First-principles data

Q: What does r²SCAN give for In5Sc4Zn2 (P2/m, no. 10)?
A: The compression modulus is 71 GPa.

Q: What does r²SCAN give for CTa2 (Pnma, no. 62)?
A: The compression modulus is 274 GPa.

Q: What does r²SCAN give for AuS3SrY (Cmcm, no. 63)?
A: The compression modulus is 60 GPa.

Task: estimate the r²SCAN result for Lu2Ru2O7 (Fd-3m).
Answer: compression modulus 216 GPa

Q: What does r²SCAN give for IrMo2Rh (Pmm2, no. 25)?
A: The compression modulus is 309 GPa.

Q: What does r²SCAN give for Ti3Mn2Si3 (Cmcm)?
A: The compression modulus is 126 GPa.

Task: estimate the r²SCAN result for Sc3ZnAl3Ge2 (P-62m).
Answer: compression modulus 96 GPa

Task: estimate the r²SCAN result for Ba2Ga3Zn2 (C2/m, no. 12).
Answer: compression modulus 37 GPa

Task: estimate the r²SCAN result for AlHfPdRh (F-43m, no. 216).
Answer: compression modulus 186 GPa

Task: estimate the r²SCAN result for Zr3Cu (P4/mmm).
Answer: compression modulus 106 GPa

Task: estimate the r²SCAN result for Ca3MgSr2 (Cmmm, no. 65).
Answer: compression modulus 16 GPa

Task: estimate the r²SCAN result for La3Y2 (R-3m, no. 166).
Answer: compression modulus 28 GPa